First-principles data

PBEsol+D3 run on cubic KCl (potassium chloride) (F4̄3m) finished: calculated band gap = 4.9 eV; vs experiment: KCl (rocksalt, Fm-3m): band gap = 8.4 eV
DFT (PBE) run on HfTiNi2Si4 (Pm), -2% uniaxial strain along [100] (remark: doubtful: the k-mesh, or the interpolation on it, may be too coarse) finished: density of states within about 0.2 eV of the Fermi level = 0.578 states/eV per atom
GFN1-xTB (tight binding) run on rhombohedral Ga₂In₂P₃As (R3m) finished: volume = 24 Å³/atom
DFT (PBEsol) run on orthorhombic Ni₂Pd (Immm) finished: longest distance from Pd to its first shell of neighbours = 2.605 Å
DFT (r2SCAN) run on α-thallium, (0001) plane strained biaxially by -0.5% finished: density of states within about 0.2 eV of the Fermi level = 0.411 states/eV per atom, mean Fermi velocity = 11.45 10⁵ m/s, energy relative to the unstrained cell = 0.316 meV/atom, mean in-plane stress, positive in tension = -0.257 GPa
DFT (r2SCAN) run on monoclinic Ti₂ZrHfO₈ (Pm) finished: calculated smallest direct gap = 3.523 eV
hybrid DFT (HSE06) run on SnGeSe₂, two-dimensional crystal, uniaxial strain εxx = +2%, x ∥ shortest lattice vector finished: calculated band gap = 1.6 eV
DFT (PBE) run on monoclinic Ni₂Pd₂GeSi₃ (Pm) finished: calculated band gap = 0.0 eV
SevenNet-l3i5 (machine-learned potential) run on ZrTiO4 (P21/m), -1.5% biaxial strain in the (100) plane finished: energy relative to the unstrained cell = 4.660 meV/atom, mean in-plane stress, positive in tension = -4.501 GPa
EAM (force field) run on tetragonal NiCoFe (I4mm), (100) plane strained biaxially by +2% finished: volume = 12 Å³/atom
DFT (PBE) run on triclinic ZrHf₃O₈ (P1) finished: calculated smallest direct gap = 4.325 eV
DFT (PBEsol) run on monoclinic Ge₃Si₃N₈ (C2), ε_[001] = -4.5%, uniaxial finished: energy relative to the unstrained cell = 13.14 meV/atom, uniaxial stress, positive in tension = -8.543 GPa